Simulation summary

Br1 Cu1 Hg1 Te1 (Pmma) / HSE06+D3 / enthalpy of formation -0.3 eV/atom